Calculated properties

Within HSE06 on r2SCAN geometries, an In atom (bonded to 5 O at 2.02 to 2.24 Å) in amorphous In-Ga-Zn oxide (In:Ga:Zn = 3:1:1) (defect-free, quenched sample 1) (remark: such values missed their lab check, which had only other elements; a learned potential made the glass) is found to have an indium-115 quadrupolar coupling C_Q of -282 MHz.

Within HSE06, the vacancy-vacancy pair (V_Si–V_Si) in Si (charge +1, spin 1/2, about C2h symmetry, nucleus: Si with 4 Si at 2.35 to 2.38 Å, 3.81 Å from the atom with the most spin, mean of 4 alike) (remark: the ground state is unsure; not the lowest state that a search found) is found to have a spin density integrated over the atom's Voronoi cell of 0.015 electrons, a l = 0 projected spin population in the atom's PAW sphere of 0.002 electrons, a net p-electron spin within the atom's projector augmented-wave sphere of 0.004 electrons and a d-projected spin magnetization within the atom's PAW sphere of 0.001 electrons.

Within rev-vdW-DF2, a 4-atom Co cluster on monolayer WS2 (lowest form found, unreacted with the surface) (remark: the same calculation in r2SCAN+rVV10 missed its lab check; rests on an intact structure that is metastable against reacting with the surface) is found to have a binding energy of one atom to the rest of the adsorbed cluster, relative to an isolated adatom (positive if bound) of 1.05 eV and an energy to split into supported clusters of 2 and 2 atoms of 1.44 eV.

Within HSE06, a substitutional Rh impurity at the Ga site (Rh_Ga) in InGaZnO4 [P2/m] (Ga and Zn ordered in rows, charge +1, spin 1/2, about Cs symmetry, nucleus: Ga with 5 O at 1.85 to 2.19 Å, 3.4 Å from the atom with the most spin, mean of 2 alike) is found to have a ⁶⁹Ga quadrupolar coupling constant CQ of -13.3 MHz, an EFG asymmetry (Vxx − Vyy)/Vzz of 0.80, a spin density integrated over the atom's Voronoi cell of 0.010 electrons, a l = 0 projected spin population in the atom's PAW sphere of 0.004 electrons, a net p-electron spin within the atom's projector augmented-wave sphere of 0.007 electrons and a d-projected spin magnetization within the atom's PAW sphere of 0.003 electrons.